{"formula": "ZnGa2S4", "sg": "P-42m", "case": "Ag substituting for Zn, 1 in 4", "xc": "GGA-PBEsol", "remark": "doubtful: the moment doesn't fit the electron count, so bands are partly filled on this k-mesh", "net μ_spin per cell [Bohr magnetons]": 0.555, "maximum local spin moment [Bohr magnetons]": 0.076}
{"formula": "InGa6P3Sb4", "sg": "Cm", "case": "neutral P-on-Ga antisite (site 3 of 6), 42-atom cell", "xc": "optPBE-vdW", "remark": "doubtful: the moment doesn't fit the electron count, so bands are partly filled on this k-mesh", "net μ_spin per cell [Bohr magnetons]": 0.833, "maximum local spin moment [Bohr magnetons]": 0.053}
{"formula": "TiClI2", "sg": "Ama2", "case": "Zr substituting for Ti, 1 in 8", "xc": "r2SCAN+rVV10", "net μ_spin per cell [Bohr magnetons]": 6}
{"formula": "barium titanate", "sg": "C2/m, No. 12", "case": "neutral H(i), 30-site supercell", "xc": "MS0", "net μ_spin per cell [Bohr magnetons]": 0.999, "maximum local spin moment [Bohr magnetons]": 0.710}
{"formula": "Mg2Al2Se5", "sg": "P-3m1, No. 164", "case": "Sn(Al), substituted fraction x = 1/8", "xc": "PBEsol+D3", "remark": "doubtful: the moment doesn't fit the electron count, so bands are partly filled on this k-mesh", "net μ_spin per cell [Bohr magnetons]": 0.556, "maximum local spin moment [Bohr magnetons]": 0.095}
{"formula": "GaAl6P3As4", "sg": "Imm2, No. 44", "case": "neutral Ga(As) (site 4 of 4), 28-site supercell", "xc": "GGA-PBEsol", "remark": "doubtful: the moment doesn't fit the electron count, so bands are partly filled on this k-mesh", "net μ_spin per cell [Bohr magnetons]": 1, "maximum local spin moment [Bohr magnetons]": 0.172}
{"formula": "wolframite-type scandium niobate", "case": "vanadium atom occupying a scandium lattice site, substituted fraction x = 1/4", "xc": "GGA-PBEsol", "net μ_spin per cell [Bohr magnetons]": 2, "maximum local spin moment [Bohr magnetons]": 1.473}
{"formula": "Hf2SSe3", "sg": "P3m1, No. 156", "case": "neutral V(S), 24-site supercell", "xc": "GGA-PBEsol", "remark": "doubtful: the moment doesn't fit the electron count, so bands are partly filled on this k-mesh", "net μ_spin per cell [Bohr magnetons]": 1.707, "maximum local spin moment [Bohr magnetons]": 0.509}
{"formula": "MgVF6", "sg": "R-3, No. 148", "case": "O(F), substituted fraction x = 1/24", "xc": "HSE06 hybrid DFT", "net μ_spin per cell [Bohr magnetons]": 3, "maximum local spin moment [Bohr magnetons]": 0.830}
{"formula": "Ru7Co3", "sg": "P-6m2", "case": "Mn substituting for Co (site 1 of 2), 16.7% Mn", "xc": "GGA-PBEsol", "remark": "doubtful", "net μ_spin per cell [Bohr magnetons]": 5.766}
{"formula": "In2Al2P3As", "sg": "R3m, No. 160", "case": "S(As) (next to 3 Al and 1 In), substituted fraction x = 1/6", "xc": "r2SCAN meta-GGA", "remark": "doubtful", "net μ_spin per cell [Bohr magnetons]": 0.499, "maximum local spin moment [Bohr magnetons]": 0.046}
{"formula": "KAlS2", "sg": "C2, No. 5", "case": "neutral K(i), 32-site supercell", "xc": "BLYP", "remark": "doubtful: the moment doesn't fit the electron count, so bands are partly filled on this k-mesh", "net μ_spin per cell [Bohr magnetons]": 0.503, "maximum local spin moment [Bohr magnetons]": 0.010}